With HSE06 on r²SCAN geometries, we obtain for an O atom (neighbours Zn at 1.94 Å (which has 4 O), Zn at 1.97 Å (4 O), In at 2.16 Å (4 O), In at 2.16 Å (5 O); 2.74 Å from the defect) at an O vacancy holding two H (charge 0; as two H on metals; the missing O was bonded to 1 In, 1 Ga and 1 Zn; nearest metals Ga at 1.9 Å, Zn at 2.3 Å, In at 2.5 Å, Ga at 2.8 Å and Ga at 3.1 Å) in a-InGaZnO4 (remark: such values missed their lab check; a learned potential made the glass; includes a lasting rearrangement of the glass) a quadrupole coupling C_Q of ¹⁷O of 1.79 MHz and a field-gradient asymmetry η of 0.72.